ordered InAs0.75Sb0.25 (space group R3m, no. 160) by HSE06 → calculated E_gap 0.00 eV
LiYTi2O6 (space group R3), +1% uniaxial strain along [11-20], other dimensions held by HSE06+BSE → ground-state direct-exciton binding energy 0.681 eV, energy of the lowest optically active exciton 4.252 eV, refractive index at 589 nm including excitonic effects 2.407
VRh3 (space group Pm-3m), +1.6% biaxial strain in the (001) plane, other dimensions held by HSE06 → calculated E_gap 0.00 eV
In6CN2 (space group C2/m, no. 12) by GGA-PBEsol (remark: without LO-TO splitting) → ω_max(Γ) 435 cm⁻¹